Calculated properties

formula, symmetry, system, functional, volume [Å³/atom]
rucklidgeite (PbBi2Te4), -, -, DFT (LDA), 33
WTiSe3Te, P3m1, -3% biaxial strain in the (0001) plane, rev-vdW-DF2, 22
PbTaF6, R-3, -, DFT-HSE06, 20
MgPbSSe, P-6m2, -, r²SCAN+rVV10, 23
Nb5In, P4/mmm, +2.4% (001) biaxial strain, AM05, 18
Ta3WN4, P-6m2, -, rMS-RPBEl, 11
Cr2Ni3AuPd2, Fmmm, -, DFT-PBEsol, 13
SrTiPd2Al, I-4m2, -, DFT-r2SCAN, 21